According to r²SCAN, Ca2ScSi2 (P4/mbm) has a shear modulus G of 50 GPa and an elastic modulus (E) of 118 GPa. According to r²SCAN, Zn2TeO4F2 (P42/mnm) has an E_f of -1.62 eV per atom. According to r²SCAN+rVV10, β-AuSe has an E_f of -0.09 eV per atom. As measured, it has a formation enthalpy of -9.008 kJ/mol. At the r²SCAN level, tetragonal GaLa₇N₄ (P4/mmm, no. 123) shows an E_f of -1.13 eV per atom. At the the study of a defect (r²SCAN, against HSE06's band edges, with one trapped carrier's self-interaction removed) level, a H interstitial defect in monoclinic Ti₃SrO₇ (Cm, no. 8) shows a defect formation enthalpy at mid-gap E_F under the growth conditions most favourable to the defect of -0.61 eV. According to RPBE, a (114)-oriented surface of tetragonal Pt₇Ti (I4/mmm, no. 139) has a RPBE-calculated hydrogen adsorption energy ΔE_H* of -0.41 eV, a RPBE-calculated adsorption energy E_ads for CO of -1.42 eV and a H adsorption energy minus CO adsorption energy (RPBE) of 1.01 eV. At the r²SCAN level, alpha-GeTe shows an E_f of -0.03 eV per atom. In experiments on it, the formation enthalpy is -7.8 kcal/mol (298 K). At the HSE06 (on a learned potential's structures, which DFT didn't relax again where its forces were small, with any size correction from that potential's own relaxations, and in HSE06's lattice) level, orthorhombic ZrHfScBa₃O₈F (Imma, no. 74) shows a hydrogen interstitial migration energy along the most favorable pathway (HSE06) of 0.46 eV.